## C9H10ClN3O5Ru (space group P-1)
r²SCAN+rVV10 results
energy of formation: -0.4 eV/atom

## LaPd4Ga2Al (space group R-3m)
DFT-r2SCAN results
permittivity at 633 nm (ε1): -9.9
permittivity at 633 nm (ε2): 8.9

## lithium hydrogen selenite (LiHSeO3) (space group P212121)
DFT-r2SCAN results
electron mass (along b): 1.1 m_e
electron mass (along c): 3.2 m_e
electron mass (along a): 7.6 m_e

## C16H8Cl2N2O2S2 (space group P-1)
r²SCAN+rVV10 results
elastic constant (C44): 15.3 GPa
elastic constant (C55): 13.3 GPa
elastic constant (C66): 14.4 GPa
elastic constant (C14): -5.6 GPa
elastic constant (C15): -4.6 GPa
elastic constant (C16): 5.2 GPa

## Pt2YB (space group P6222)
DFT-r2SCAN results
wavelength (dip in reflectance): 390 nm
reflectance (dip in reflectance): 40 %

## Ga5Au2Sr (space group C2/m)
DFT-r2SCAN results
states at the Fermi level: 0.28 per eV per atom

## Ba2La3Sn4 (space group P21/c)
DFT-r2SCAN results
elastic constant (C11): 71.4 GPa
elastic constant (C12): 32.2 GPa
elastic constant (C13): 25.2 GPa
elastic constant (C22): 67.6 GPa
elastic constant (C23): 25.5 GPa
elastic constant (C33): 72.6 GPa

## InNi2Sc3 (space group P4/mmm)
DFT-r2SCAN results
resistivity times mean free path along worst axis: 11.9 ×10⁻¹⁶ Ω m²

## ordered Mg0.75Zn0.25Ag (space group I4/mmm)
DFT-r2SCAN results
interband ε2 (0.5 eV): 52
interband ε2 (0.75 eV): 21
interband ε2 (1 eV): 7.4
interband ε2 (1.25 eV): 3.8
interband ε2 (1.5 eV): 3.7
interband ε2 (2 eV): 11

## MnLi2P4O12 (space group Pnma)
r²SCAN+U results
field gradient Vzz (Li): -0.122 ×10²¹ V/m²
field gradient's asymmetry (Li): 0.93
quadrupole coupling size (Li): 0.118 MHz
highest NQR line (Li): 0.067 MHz
field gradient Vzz (Mn): -3.70 ×10²¹ V/m²
field gradient's asymmetry (Mn): 0.89

## InSrRbBr6 (space group P-31c)
r²SCAN+rVV10 results
energy above hull: 51 meV/atom
cohesive energy: 3.26 eV/atom
density: 3.76 g/cm³

## CaAsI (space group P21/m)
DFT-HSE06 results
calculated band gap with spin-orbit coupling: 0.09 eV